Simulation summary

| Compound | Symmetry | System | Functional | Largest shift of a host atom [Å] |
|---|---|---|---|---|
| Hf$_5$TiC$_6$ | P$\bar{3}$m1 | neutral B$_{i}$, 36 atoms/cell | r2SCAN meta-GGA | 0.273 |
| InAs | P42/mnm | neutral In interstitial, 32-atom cell | r2SCAN meta-GGA | 0.362 |
| BaAg$_2$IrF$_8$ | P2/m | neutral Cu$_{i}$, 36 atoms/cell | r2SCAN meta-GGA | 0.735 |
| Cd$_5$Zn$_3$Se$_2$Te$_6$ | R3m | neutral Se$_{i}$, 48 atoms/cell | r2SCAN meta-GGA | 1.550 |
| Zr$_4$ZnGa | I422 | neutral Zr$_{i}$, 24 atoms/cell | r2SCAN meta-GGA | 0.686 |
| Cd$_4$Zn$_3$S$_5$Te$_2$ | R3m | neutral Cu$_{i}$, 42 atoms/cell | r2SCAN meta-GGA | 0.117 |
| Mg2CdZn5O8 | R3m | neutral Cu interstitial, 48-atom cell | r2SCAN meta-GGA | 0.438 |
| SrRh$_6$SiAs$_3$ | P$\bar{6}$m2 | neutral As$_{i}$, 33 atoms/cell | r2SCAN meta-GGA | 0.418 |
| LiFeSiO$_4$ | Pc | neutral v$_{O}$ (site 3 of 4), 28 atoms/cell | r2SCAN meta-GGA | 0.234 |
| HfAs | R3m | neutral Hf interstitial, 28-atom cell | r2SCAN meta-GGA | 0.291 |
| SrPtCuZn | R3m | neutral Sr$_{i}$, 32 atoms/cell | r2SCAN meta-GGA | 1.043 |
| Sc$_3$Pd$_{12}$Al | P4/mmm | neutral B$_{i}$, 32 atoms/cell | r2SCAN meta-GGA | 0.106 |